Calculated properties

r2SCAN run on AlIrMn₂ in No. 123 finished: maximum local magnetic moment = 3.59 μ_B, saturation magnetic polarisation Js = 0.00 T, abs(P(EF)) = 0.00 %, ferromagnetic stabilization energy relative to the lowest competing magnetic order = -160 meV per magnetic atom
r2SCAN+U run on Ni₂Si₃O₁₂C₂ in No. 12 finished: maximum altermagnetic spin splitting = 0.27 eV, average altermagnetic (AM) splitting of opposite-spin bands = 0.060 eV, altermagnetic (AM) stabilisation energy ΔE = min(E_non-AM) − min(EAM) = -0.1 meV per magnetic atom